Calculated properties

Within r²SCAN with spin–orbit coupling, electrons in KNa<sub>2</sub>BN<sub>2</sub> (I4/mmm, tetragonal) is found to have a thermoelectric power (TEP) at 900 K with doping of 1e+18 per cubic centimetre of -534 μV K⁻¹, a thermoelectric power (TEP) at 900 K with doping of 1e+19 per cubic centimetre of -337 μV K⁻¹ and a thermoelectric power (TEP) at 900 K with doping of 1e+20 per cubic centimetre of -155 μV K⁻¹.
Within r²SCAN with spin–orbit coupling, holes in BaLu<sub>2</sub>O<sub>4</sub> (Pnma, orthorhombic) is found to have a thermoelectric power (TEP) at 600 K with doping of 1e+18 per cubic centimetre of 760 μV K⁻¹, a thermoelectric power (TEP) at 600 K with doping of 1e+19 per cubic centimetre of 561 μV K⁻¹, a thermoelectric power (TEP) at 600 K with doping of 1e+20 per cubic centimetre of 364 μV K⁻¹ and a thermoelectric power (TEP) at 600 K with doping of 1e+21 per cubic centimetre of 177 μV K⁻¹.
Sr<sub>2</sub>Mn<sub>2</sub>O<sub>4</sub>Se (Pnma, orthorhombic) (evaluated at temperature T = 300 K) was studied in DFT (r2SCAN), where its lattice component of thermal conductivity (κ<sub>l</sub>) equals 3.1 W m⁻¹ K⁻¹, its lattice thermal conductivity κ<sub>l</sub> in the absence of isotopic disorder equals 3.2 W m⁻¹ K⁻¹, its phonon thermal conductivity for a grain size of 100 nm equals 2.3 W m⁻¹ K⁻¹, its phonon thermal diffusivity equals 1.6 mm²/s, its isochoric volumetric heat capacity equals 2.00 MJ/(m³ K) and its heat-capacity-weighted anharmonic linewidth-to-frequency ratio in percent equals 1.6.
RhSnS (P2<sub>1</sub>/c, monoclinic) was studied in DFT (r2SCAN), where its root-mean-square displacement of sulfur atoms along a at 298 K equals 0.070 Å, its √⟨u_b²⟩ of S at 298 K equals 0.067 Å and its rms vibrational amplitude of sulfur in the c direction at 298 K equals 0.068 Å.